{"compound": "LiNbO3-type zinc metagermanate", "method": "r2SCANh", "remark": "doubtful: it includes the strain energy of another functional's geometry", "energy relative to the R3̄ phase [meV per atom]": 64.10}
{"compound": "LiNbO3-type zinc metatitanate", "method": "AM05", "remark": "doubtful: it includes the strain energy of another functional's geometry", "energy relative to the R3̄ phase [meV per atom]": 28.07}
{"compound": "CaSnO3", "space_group": "Cmcm", "method": "rigid-ion Morse (force field)", "energy relative to the R3̄ phase [meV per atom]": -9.96}